Calculated properties

InTe (Fm-3m), (100) surface by RPBE → work function 4.46 eV
Sc3Co4P4 (No. 71), (001) surface by r2SCAN → work function 4.35 eV
NaAu2Si (No. 62), (100) surface by r2SCAN → work function 3.21 eV
Zr5Ge4 (No. 92), (210) surface by r2SCAN → work function 3.80 eV
LiCu2 (No. 227), (211) surface by r2SCAN → work function 3.85 eV
Lu5Ga3 (No. 193), (0001) surface by r2SCAN → work function 3.11 eV
Zr4Nb3N8 (No. 2), (-212) surface by r2SCAN → work function 2.43 eV
Y5Ag2Bi (No. 140), (001) surface by r²SCAN+rVV10 → work function 3.65 eV